Calculated properties

With PBEsol ΔSCF on r2SCAN+rVV10 geometries, we obtain for a Cl atom (bonded to Si, and to Ni of the surface; one of 2 alike) of intact adsorbed SiHCl3 on bare, unpassivated NiSi(010) (space group No. 62, Pnma setting, b shortest) (coverage = 0.89/nm2) (remark: not checked against measurements; the thin slab distorts; the surface is metastable, as it has a lower form; at best metastable, as a reacted form is lower) a Cl 2p3/2 core-electron binding energy shift (ΔCEBE) relative to Cl bound to Si in an isolated SiHCl₃ molecule once the adsorbate-free substrate's work function is added of -3.28 eV.
With r2SCAN ΔSCF on r2SCAN+rVV10 geometries, we obtain for a Cl atom (bonded to In) of intact adsorbed InCl3 on bare amorphous InGaZnO₄ substrate (coverage = 0.86/nm2) (remark: not checked against measurements; one small patch, and a learned potential made the glass) a Cl 2p3/2 binding energy shift relative to Cl bonded to In in gas-phase InCl₃ of -1.76 eV, a Cl 2p3/2 CLS in the initial-state approximation, relative to Cl bonded to In in isolated InCl₃ molecules of -0.65 eV and a screening contribution to the Cl 2p3/2 binding energy shift with respect to Cl bound to In in gaseous InCl₃ of -1.11 eV.
Calculations on a Cl atom (in ClH2Si; bonded to Si, and to Ti of the surface) of reacted SiH2Cl2 (split into ClH2Si (on Ti) and Cl (on Ti)) on bare TiN(100) (coverage 0.86 per nm²) with RPBE ΔSCF on r2SCAN+rVV10 geometries (remark: not checked against measurements; other products may be lower) yield a Cl 2p3/2 core-electron binding energy shift (ΔCEBE) relative to Cl bound to Si in an isolated SiH₂Cl₂ molecule once the adsorbate-free substrate's work function is added of -4.23 eV.
With HSE06 ΔSCF on r2SCAN+rVV10 geometries, we obtain for a Cl atom (bonded to Al of the surface) of the adsorbed product of the step HfCl4 → HfCl3* + Cl* on bare α-Al2O3(0001) (coverage 0.73 per nm²) (remark: not checked against measurements; the product may have lower forms) a Cl 2p3/2 binding energy shift relative to Cl bonded to Hf in gas-phase HfCl₄ of -3.52 eV.